Computed values

Task: estimate the rev-vdW-DF2//r2SCAN+rVV10 result for the reaction O-H* + SiH2I2 → O-SiH2I* + HI on amorphous SiO$_{2}$ with 4.1 OH/nm² (1.45 nm² periodic slab model) (remark: r2SCAN+rVV10 missed its lab check on barriers; one patch of a glass that a learned potential made; the slab has a lower form).
Answer: ΔE‡ (from the adsorbed state) 0.93 eV and TS energy relative to separated reactants 0.25 eV